DFT results

r²SCAN0 predicts that Si2CGe in I-42d (-2.25% biaxial strain in the (001) plane) has a theoretical electronic band gap of 2.05 eV. PET-MAD-S 1.6 (machine-learned potential) gives AgCs$_{2}$Se$_{4}$Ta in Fddd, no. 70 a G$_{H}$ of 8.39 GPa, a VRH Young's modulus of 21.34 GPa, a maximum zone-centre vibrational frequency of the computational cell of 278.8 cm⁻¹, a Poisson's ratio from the Hill-averaged bulk and shear moduli of 0.272, a polycrystalline P-wave velocity of 2.301 km s⁻¹ and an aggregate shear-wave velocity V$_{S}$ of 1.288 km s⁻¹.